Within r2SCAN on r2SCAN+rVV10 geometries, a surface Mo atom (bonded to 10 Mo, and to O and S of the adsorbate; 0.2 Å above the adsorbate-free surface's top heavy atom) beside reacted SOCl2 (split into S (on Mo), O (on Mo) and 2 × Cl (on Mo)) on bare Mo(110) slab (surface concentration Γ = 0.89 nm⁻²) (remark: other products may be lower) is found to have a ground-state QTAIM charge of Mo of 0.48 e and a Bader charge of Mo with the core hole (hole charge included) of 0.05 e.
Ti in an interstitial position in cubic CaF<sub>2</sub> (μ<sub>i</sub> = μ<sub>i</sub>(pure element) for every species) was studied in hybrid DFT (HSE06) (remark: a lower state may be missing; a hybrid suits this metal reservoir poorly; not checked against measurements), where its midgap formation energy equals -0.51 eV, its defect charge state q (E<sub>F</sub> at midgap) equals 2 e, its defect formation energy of the +2 charge state for E<sub>F</sub> at the valence band edge equals -9.96 eV, its defect formation energy of the +1 charge state for E<sub>F</sub> at the valence band edge equals -2.12 eV and its defect formation energy of the 0 charge state for E<sub>F</sub> at the valence band edge equals 6.82 eV.
Within r2SCAN with a full core hole, the mean spectrum of 8 random O atoms in amorphous In-Ga-Zn-O (In:Ga:Zn = 2:1:2) (defect-free, melt-quenched sample 1, broadened by 1 eV, energy scale aligned to the experimental peak of ZnO) (remark: not checked against measurements; a learned potential made the glass) is found to have a peak absorption cross section at the oxygen K edge (1st peak out of 2) of 0.94 Mb and an O K-edge XAS peak cross-section (peak 2 of 2) of 0.78 Mb.
the prereaction complex for the ligand exchange IrCl3(g) + Si2H6(g) → IrHCl2(g) + SiH3SiH2Cl(g) (triplet) was studied in r2SCAN-D4//ωB97X-D3(BJ) (remark: not checked against measurements; strong spin-orbit coupling is left out), where its enthalpy minus the summed enthalpies of the isolated reactants, all at 298 K equals -141.6 kJ/mol.
the Pt(111)/w-Al<sub>0.67</sub>Sc<sub>0.33</sub>N(0001)/Pt(111) capacitor in short circuit (8 cation planes thick, ordered alloy with zigzag chains of the rarer cation, fcc Pt strained to fit the film, abrupt single-domain model, with 1/3 N removed and 1/3 O added for each outermost cation at its top interface, polarized away from the top interface) was studied in TASK on r2SCAN+rVV10 geometries (remark: not checked against measurements), where its change in electron barrier height at the top interface relative to the stoichiometric interface equals 0.14 eV.
An inhibitor layer of trichloro(propyl)silane (bound by Si(nPr)Cl3 + H* → SiC3H7Cl2* + HCl) on amorphous Al2O3 with 7.2 OH per nm² (1.11 nm² cell, 0.9 molecules per nm²) was studied in r2SCAN+rVV10 (remark: one patch of a glass that a learned potential made; the slab has a lower form), where its highest occupied level of the slab relative to vacuum equals -6.82 eV and its conduction band minimum of the slab relative to vacuum equals -2.24 eV.
An O atom (bonded to Mo, and to Ru of the surface; one of 2 alike) of intact adsorbed MoO2Cl2 on bare Ru(0001) slab (surface concentration Γ = 0.99 nm⁻²) was studied in RPBE ΔSCF on r2SCAN+rVV10 geometries (remark: not checked against measurements; partly dissociated, with a bond stretched by over 18%; at best metastable, as a reacted form is lower), where its O 1s core-level shift (CLS) from O bound to Mo in gas-phase MoO<sub>2</sub>Cl<sub>2</sub> after conversion to the vacuum scale by adding the adsorbate-free surface's work function equals -3.52 eV.
the 6-cation-layer free-standing (10-10) slab of hexagonal wurtzite ZnO (P63mc) (2×1 lateral supercell (A = 34 Å²), top and bottom surfaces each carrying 1 NH<sub>3</sub>) was studied in r2SCAN+rVV10 (remark: the same calculation in HSE06 missed its lab check; sensitive to the arrangement of H; the k-mesh can miss a band edge), where its ionisation energy from the bulk band edge (face with the higher vacuum level) equals 4.08 eV and its depth of the bulk valence band maximum below the lower of the two surface vacuum levels equals 4.06 eV.
A Br atom (bonded to Si of the surface; accepting an H bond from N) of reacted HfBr4 (split into Br3Hf (on N) and Br (on Si)) on a-Si<sub>3</sub>N<sub>4</sub> with 4.3 NH<sub>2</sub> sites and 4.3 NH sites per nm² of surface (surface concentration Γ = 0.86 nm⁻²) was studied in r2SCAN on r2SCAN+rVV10 geometries (remark: one small patch, and a learned potential made the glass; the surface is metastable, as it has a lower form; other products may be lower), where its ground-state QTAIM charge of Br equals -0.72 e, its Bader charge of Br with the core hole (hole charge included) equals 0.04 e and its increase in the adsorbate's Bader electron population with the core hole (an overestimate of the charge transfer) equals 0.21.
Within PBEsol ΔSCF on HSE06 geometries, a C atom (bonded to 1 H at 1.09 Å and 3 Si at 1.98 to 2.01 Å; 4.8 Å from the defect's centre; 0.5 Å into the amorphous SiO2 from the interface at the Si face (0001) of 4H-SiC) at interstitial H (charge -1; 5.3 Å into the amorphous SiO2 from the interface at the Si face (0001) of 4H-SiC) in a stack of nitrided SiO2 on the polar faces of 4H-SiC (remark: atoms' shifts narrowly missed their lab check; one small model of the interface; atoms move off their sites; includes this model's interface dipole) is found to have a C 1s XPS peak shift toward higher binding energy relative to the mean line inside defect-free 4H-SiC of 0.14 eV, an initial-state part of ΔE<sub>B</sub>(C 1s) w.r.t. the mean E<sub>B</sub> of interior sites in 4H-SiC with the defect absent of 0.31 eV and a final-state contribution to the C 1s core-level shift relative to the mean line inside defect-free 4H-SiC of -0.17 eV.
amorphous InGaZnO<sub>4</sub> with one O atom replaced by N (charge -1, as a nitride ion, with N bonded to Zn at 1.94 Å, Ga at 1.97 Å, In at 2.12 Å, In at 2.26 Å) was studied in DFT (r2SCAN) (remark: a learned potential made the glass), where its highest harmonic LVM wavenumber of the defect in a rigid host equals 658 cm^-1 and its Bader charge on that N atom equals -1.55 e.
a vacuum-separated HfO<sub>2</sub> (100) slab containing 6 cation planes and constructed from the non-centrosymmetric orthorhombic structure (space group Pca2_1) (top and bottom surfaces each with 1 adsorbed HF per 25 Å² cell, polar direction c) was studied in LDA on r2SCAN+rVV10 geometries (remark: not checked against measurements; sensitive to the arrangement of H), where its absolute vacuum-level difference between the two surfaces equals 0.00 eV.